First-principles data

r2SCAN meta-GGA run on RhSi (space group Pnma), cadmium diffusing by the vacancy mechanism, Si-substitutional, in a pair with V_Si, axes chosen so that c > a > b finished: Bader atomic charge of cadmium in the transition-state configuration = 0.32 e, magnetic moment of Cd at the transition state = 0 μ_B, defect relaxation volume in the saddle-point configuration = 6.8 Å³, d_min(Cd-Si) at the TS = 2.45 Å, d_min(Cd-Rh) at the TS = 2.52 Å
r2SCAN meta-GGA run on Al2Pt (space group Fm-3m), cadmium diffusing by the vacancy mechanism, Al-site substitutional–vacancy pair, vacancy also on the Al site finished: net atomic charge of Cd from Bader analysis, lowest-energy state = 0.35 e, local magnetic moment on Cd in the most stable configuration = 0 μ_B, relaxation volume in the lowest-energy state = 1.9 Å³, d_min(Cd-Pt) in the lowest-energy configuration = 2.66 Å, d_min(Cd-Al) in the lowest-energy configuration = 2.97 Å